- C3Hf2Ti (P-3m1), Si at infinite dilution: DFT (r2SCAN) solution energy of Si on the C site 1.84 eV, ΔH_sol(Si on C site) at saturation 2.46 eV, Si_C defect relaxation volume ΔV_rel 11.2 Å3
- C3GaV4 (P63/mmc), Si at infinite dilution: DFT (r2SCAN) solution energy of Si on the C site 3.63 eV, ΔH_sol(Si on C site) at saturation 4.16 eV, Si_C defect relaxation volume ΔV_rel 10.3 Å3